a mean-field microkinetic model on optB88-vdW//rev-vdW-DF2 (worse than guessing on published processes) gives thermal ALD of NiSi2 on Si-terminated NiSi2(111) from NiCp2, then SiH3CH3 (doses: 10 Pa for 2 s then 100 Pa for 10 s, with 5 s purges) (remark: this model missed its lab check; growth from the precursor alone may be false; the model has no sink for the precursor's carbon, so any that stays limits growth; saturation is unsure, as dense layers rebuild the surface; no growth of NiSi2, with solid C favoured; that may be false, as this functional puts deposition too far uphill; not yet steady) a net growth per cycle (GPC) of Ni at 200 °C of 0.00 atoms/nm² and a net growth per cycle (GPC) of Si at 200 °C of 0.0061 atoms/nm².
a mean-field microkinetic model on optB88-vdW//rev-vdW-DF2 (worse than guessing on published processes) predicts that thermal ALD of Ni2Si on Ni-terminated δ-Ni2Si(100) (axes b < a < c) from NiCp(NO), then SiCl4, then H2 (doses: 10 Pa for 2 s then 100 Pa for 10 s then 100 Pa for 10 s, with 5 s purges) (remark: this model missed its lab check; the precursor already loosens a ligand as it lands; the model has no sink for the precursor's carbon, so any that stays limits growth; self-limited growth, off the film's composition) has a net growth per cycle (GPC) of Ni at 300 °C of 5.7 atoms/nm², a net growth per cycle (GPC) of Si at 300 °C of 1.7 atoms/nm², a net growth per cycle (GPC) of Ni at 400 °C of 6.5 atoms/nm² and a net growth per cycle (GPC) of Si at 400 °C of 1.9 atoms/nm².
a mean-field microkinetic model on optB88-vdW//rev-vdW-DF2 (worse than guessing on published processes) predicts that thermal ALD of NiSi on Ni/Si-terminated NiSi(111) from NiCp2, then SiHCl3, then H2 (doses: 10 Pa for 2 s then 100 Pa for 10 s then 100 Pa for 10 s, with 5 s purges) (remark: this model missed its lab check; the model has no sink for the precursor's carbon, so any that stays limits growth; some by-products' volatility is assumed; no growth of NiSi, with solid C favoured; that may be false, as this functional puts deposition too far uphill) has a net growth per cycle (GPC) of Ni at 400 °C of 0.016 atoms/nm² and a net growth per cycle (GPC) of Si at 400 °C of 0.0078 atoms/nm².